DFT results

## reaction N₂H₄* → NH₂NH* + H* on Ru(0001) precovered with 2.0 TMM per nm², 1.02 nm² cell, tmm: trimethylenemethane
rev-vdW-DF2 results
remark: this method missed its lab check on clean surfaces' barriers
activation energy (Ea) relative to the adsorbed reactant state: 0.71 eV
reverse barrier referenced to the products adsorbed separately: 1.62 eV
transition-state energy relative to that on the clean surface, both referenced to the gas phase: 0.26 eV

## the reaction CH3C(O)O* → CH2C(O)O* + H* on Rh(100)
r²SCAN+rVV10//rev-vdW-DF2 results
remark: the same calculation in rev-vdW-DF2 missed its lab check
activation energy (Ea) relative to the adsorbed reactant state: 0.46 eV

## reaction Ir(MeCp)(cod)* → Ir(MeCp)* + cod* on Ir(111) precovered with 7.4 O per nm², 1.61 nm² cell, cod: 1,5-cyclooctadiene
rev-vdW-DF2 results
remark: this method missed its lab check on clean surfaces' barriers; includes a transfer of charge that depends on the cell, and is probably overstated; DFT didn't follow the whole path
activation energy (Ea) relative to the adsorbed reactant state: 1.85 eV

## the reaction Al(CH3)Cl2* → AlCl2* + CH3* on Al-terminated NiAl(100)
rev-vdW-DF2 results
remark: this method missed its lab check
activation energy (Ea) relative to the adsorbed reactant state: 0.62 eV
transition-state level on the energy profile, with the gas-phase reactant as zero: -1.96 eV

## H₂O₂* → OOH* + H* on Mo(110) precovered with 4.5 N(CH₃)₂/nm², 1.12 nm² cell
optB88-vdW//rev-vdW-DF2 results
remark: the same calculation in rev-vdW-DF2 missed its lab check on clean surfaces' barriers; the path may rise further; only an estimate, as no saddle converged; further bonds break past the saddle
activation energy (Ea) relative to the adsorbed reactant state: 0.11 eV
reverse barrier referenced to the products adsorbed separately: 0.34 eV
transition-state level on the energy profile, with the gas-phase reactant as zero: -0.29 eV

## reaction Co(iPr-amd)2* → Co(CH3CH(CH3)NC(CH2)NCH(CH3)CH3)(iPr-amd)* + H* on Si-terminated CoSi2(111) precovered with 16.1 Si per nm², 1.49 nm² cell, iPr-amd: N,N'-diisopropylacetamidinate
optB88-vdW//rev-vdW-DF2 results
remark: the same calculation in rev-vdW-DF2 missed its lab check on clean surfaces' barriers
activation energy (Ea) relative to the adsorbed reactant state: 1.17 eV
transition-state level on the energy profile, with the gas-phase reactant as zero: -0.73 eV

## Al(CH₃CH(CH₂)CH₃)(EtCp)(ads) → Al(EtCp)(ads) + CH₃CH(CH₂)CH₃(ads) on RuAl(110) (mixed Al/Ru termination)
optB88-vdW//rev-vdW-DF2 results
remark: the same calculation in rev-vdW-DF2 missed its lab check; an adsorbate's ring lies on the surface, and has nearly left its metal
activation energy (Ea) relative to the adsorbed reactant state: 0.61 eV

## reaction Al(acac)Cl* → Al(acac)* + Cl* on Al/Cu-terminated θ-CuAl2(101), acac: acetylacetonate
optB88-vdW//rev-vdW-DF2 results
remark: the same calculation in rev-vdW-DF2 missed its lab check; the top lies below the separated reactants or products
activation energy (Ea) relative to the adsorbed reactant state: 0.69 eV

## Al(C₂H₅)₂(CH₃O)* → Al(C₂H₅)(CH₃O)* + C₂H₅* on D0₂₃ ZrAl₃(110) (Al-terminated)
optB88-vdW//rev-vdW-DF2 results
remark: the same calculation in rev-vdW-DF2 missed its lab check
activation energy (Ea) relative to the adsorbed reactant state: 0.07 eV
transition-state level on the energy profile, with the gas-phase reactant as zero: -2.02 eV

## MoO₂Br₂* → MoO₂Br* + Br* on H-precovered, Si-terminated tetragonal MoSi₂(112) (7.3 H/nm²), 1.24 nm² cell
r²SCAN+rVV10//rev-vdW-DF2 results
remark: the same calculation in rev-vdW-DF2 missed its lab check on clean surfaces' barriers; the surface itself rearranges; the layer rearranges into a higher form than its reference, and a lower one may exist; the saddle has no imaginary mode on a rigid slab
activation energy (Ea) relative to the adsorbed reactant state: 1.02 eV